First-principles data

BaSb2Ga2O7 in R32
functional: LDA
conduction-band effective mass: 0.98 m_0

monoclinic Sn2SrCs2S4 in C2/m, monoclinic
functional: PBEsol
conduction-band effective mass: 0.41 m_0

monoclinic FeRuP4 in P2/m, monoclinic
functional: r2SCAN
conduction-band effective mass: 1.11 m_0

LaYNb2O8 in I-4
functional: r2SCAN
remark: doubtful
conduction-band effective mass: 3.33 m_0

orthorhombic PbGeO4 in Pnc2, orthorhombic
functional: TM
conduction-band effective mass: 0.15 m_0

monoclinic InMgCsAs2 in C2/m, monoclinic
functional: AM05
conduction-band effective mass: 0.16 m_0

monoclinic Sn2Mg2GeO8 in C2, monoclinic
functional: AK13
conduction-band effective mass: 0.46 m_0

triclinic Zr2HfY4O12 in P-1, triclinic
functional: PBEsol
conduction-band effective mass: 1.83 m_0

monoclinic Pb2CaO2Cl2 in C2/m, monoclinic, 2D sheet, number of layers: 1
functional: HSE06
conduction-band effective mass: 0.42 m_0

Ca4GeTe5 in I4
functional: TPSS
remark: doubtful
conduction-band effective mass: 0.40 m_0

Cu4ZnCdSi2S4Se4 in P1
functional: PBEsol
remark: doubtful: it relaxed to a cell whose proportions differ from the given one's by over 8%
conduction-band effective mass: 0.13 m_0

MgCd4SeTe4 in Cm
functional: LDA
conduction-band effective mass: 0.07 m_0

tetragonal K2CsAsO4 in I-42m, tetragonal
functional: HSE03
conduction-band effective mass: 0.43 m_0

rhombohedral HgCd4S2Se3 in R3m, rhombohedral
functional: TASK
conduction-band effective mass: 0.13 m_0

Ba2Zr3O8 in C2/m
functional: SG4
conduction-band effective mass: 1.36 m_0

monoclinic HgAg2SiSTe3 in Cm, monoclinic
functional: PBEsol
conduction-band effective mass: 0.09 m_0

CdGeBr4 in C2/m
functional: LDA
conduction-band effective mass: 0.43 m_0

tetragonal Bi2Ba4S in I4/mmm, tetragonal
functional: LDA
conduction-band effective mass: 0.34 m_0

InAl2Ga3PAs5 in Cm
functional: r2SCAN
conduction-band effective mass: 0.08 m_0

beta-tellurium(I) iodide in C2/m, monoclinic, 2D sheet, number of layers: 1
functional: HSE06+D3(BJ)
conduction-band effective mass: 0.37 m_0

trigonal ZnBeMgTe3 in P3m1, trigonal
functional: PBEsol
conduction-band effective mass: 0.14 m_0

tetragonal Pb3SnCs4Br12 in I4/m, tetragonal
functional: PBEsol
conduction-band effective mass: 0.20 m_0

monoclinic Ag2YLaCa2Te6 in C2/m, monoclinic
functional: r2SCAN
conduction-band effective mass: 0.70 m_0

BaGa4O7 in P63/m
functional: r2SCAN-L
conduction-band effective mass: 0.31 m_0